First-principles data

We ran mBEEF on LuCuAs2 (100) (space group P4/nmm) (slab thickness = 3.8 Å) (remark: doubtful: it includes the strain energy of another functional's geometry) and found that its surface energy per unit area is 0.92 J m⁻².

We ran N12 on inverse perovskite Ba3PbO (space group Pm-3m) and found that its GH is 26.47 GPa, its aggregate Young's modulus Y (VRH) is 63.69 GPa, its elastic constant C11 is 65.22 GPa, its elastic constant C12 is 21.05 GPa, its elastic constant C44 is 29.87 GPa and its ν_VRH is 0.203.

When Ru5Pt2 (space group Immm) is calculated with HSE06 hybrid DFT (remark: doubtful: it includes the strain energy of another functional's geometry), the formation energy from the elements is 0.06 eV/atom.

We ran HSE06 hybrid DFT on neutral Ir_Cu in MgIrCuAl (space group F-43m) (32 atoms per supercell, pure elements as reference) (remark: doubtful: it includes the strain energy of another functional's geometry) and found that its formation energy is -1.31 eV.

When La3Mn2Sb3O14 (space group R-3m) is calculated with DFT (PBEsol), the volume per atom is 13.2 Å³/atom.

When neutral V_Ru (4-fold site) in CaRu6P4 (space group P-6m2) (33 atoms per supercell) is calculated with r2SCAN meta-GGA (remark: doubtful: the average over energy may be far from the value at the Fermi level itself, and can even change the other way), the N(E) within ~0.4 eV of EF is 0.521 states/eV per atom.

When a neutral Ga-on-Sb antisite (next to 4 Ga) in GaAlAsSb (space group P3m1) (36-atom cell, from the pure elements) is calculated with r2SCAN+rVV10 (remark: doubtful: it includes the strain energy of another functional's geometry), the formation energy is 1.16 eV.

We ran r2SCAN meta-GGA on neutral Pd_Cu (site 2 of 2) in YPd6Cu6 (space group C2/m) (26 atoms per supercell, pure elements as reference) and found that its formation energy is 0.13 eV.

We ran HISS on neutral V_S (next to 1 Cu and 3 Mn) in CuMn5S8 (space group F-43m) (28 atoms per supercell) (remark: doubtful: the run may have ended in a false, metastable or unconverged electronic or spin state) and found that its total magnetization of the cell is 20 μ_B.

When Si_Ge in TaGe2 (tantalum digermanide) (space group P3212) (substitution level 1/18) is calculated with DFT (PBEsol), the substitutional energy is -0.29 eV.

When neutral Ti_i in Zr2Ti3Al (space group P-62c) (36 atoms per supercell) is calculated with SCAN+rVV10, the N(E) within ~0.4 eV of EF is 1.052 states/eV per atom.

When ZnIn2GeN4 (100) (space group I-42m) (slab thickness = 4.8 Å) is calculated with DFT-LDA, the WF is 6.13 eV.